First-principles data

compound  case  theory  remark  lattice thermal conductivity at 200 K [W/(m K)]  lattice thermal conductivity at 400 K [W/(m K)]  lattice thermal conductivity at 600 K [W/(m K)]
zinc-blende indium(III) arsenide  Cd at the In position, defect charge -1, concentration 1e20 cm⁻³, carrier-phonon scattering not included  HSE06 (partly with r2SCAN force constants) + T-matrix and Boltzmann transport  the same calculation in r2SCAN missed its lab check on dopants that give free carriers; the defect's scattering is probably a little low  34.7  16.6  10.4